{"formula": "the reaction CH3CH2I* → C2H5* + I* on Mo(110) precovered with 10.7 F per nm²", "case": "1.12 nm² cell", "xc": "rev-vdW-DF2", "remark": "the layer has a lower arrangement that the search missed; the layer rearranges into a higher form than its reference, and a lower one may exist; further bonds break past the saddle", "stretched C-I bond length in the TS geometry (bond breaking) [Å]": 2.99, "magnitude of the imaginary frequency at the transition state in the rigid-slab approximation [cm-1]": 80, "net charge on the adsorbate at the saddle point (Bader partitioning) [e]": -0.11, "zero-point vibrational energy correction to the forward reaction barrier [eV]": -0.13}
{"formula": "CH₃CH₂I(a) → C₂H₅(a) + I(a) on the Ir(111) surface with a preadsorbed fluorine density of 11.6 atoms/nm²", "case": "1.03 nm² surface supercell", "xc": "rev-vdW-DF2", "stretched C-I bond length in the TS geometry (bond breaking) [Å]": 3.17, "magnitude of the imaginary frequency at the transition state in the rigid-slab approximation [cm-1]": 127, "net charge on the adsorbate at the saddle point (Bader partitioning) [e]": 0.83, "zero-point vibrational energy correction to the forward reaction barrier [eV]": -0.09}